DFT results

We ran DFT-r2SCAN on Sr3Ca4Sn3N2 [Cmmm] and found that its NN Ca–N separation is 2.26 Å, its NN Sr–N separation is 2.58 Å, its nearest-neighbour spacing d(Sn–Sn) is 3.20 Å and its NN Sr–Sn separation is 3.53 Å.